Simulation summary

Crystal  Space group  Theory  Remark  Calculated band gap [eV]
I4 Li1 Tl1  I-4  HSE06  -  2.07
Bi1 Nd2 Rb3 Se6  C2/m  HSE06  4f levels left out  3.10
triclinic dicalcium phosphate  P1  HSE06  -  7.38
Cl14 K1 Zr1  P1  HSE06  -  1.59
Sc6MnNi5  Pmma  r2SCAN  -  0.00
Ir1 S4 Ta1  Pmn21  HSE06  -  1.01
O4 Rb1 Sr1 Ta1  P21/m  HSE06  -  5.54
Gd2 Hf1 O5  C2/c  HSE06  -  5.92